{"formula": "hydroxylated α-Al2O3 (0001) facet with bridge-bonded OH at a surface concentration of 15.3/nm²", "case": "Ga atom (in C2H6Ga; bonded to 2 C, and to 2 O of the surface) of the adsorbed product of the step O-H* + GaMe3 → O-GaMe2* + CH4, surface coverage 0.73 nm⁻²", "xc": "r2SCAN+rVV10", "remark": "the product may have lower forms", "length of the shortest gallium–carbon bond [Å]": 1.98, "max. Ga-C bond distance [Å]": 2.00, "shortest Ga–O bond length to the surface [Å]": 1.87, "d_max(Ga–O_surf) [Å]": 2.06, "perpendicular height above the outermost heavy atom of the adsorbate-free substrate [Å]": 1.6}